am-HfO2 with a surface F concentration of 6.7 at./nm², surface Hf atom (bonded to 3 O and 3 F, and to Cl of the adsorbate; 2.7 Å below the adsorbate-free surface's top heavy atom) beside intact adsorbed AlCl3, coverage = 0.84/nm2
functional: r2SCAN ΔSCF on r2SCAN+rVV10 geometries
remark: its lab check passed, but had no case like this; one small patch, and a learned potential made the glass; the surface is metastable, as it has a lower form; its calibration, in a metal, may not carry over; less sure for a transition metal in a compound
binding energy Eb of the hafnium 4f7/2 level with respect to the vacuum level of the surface without adsorbates (calibrated to one measured line): 22.68 eV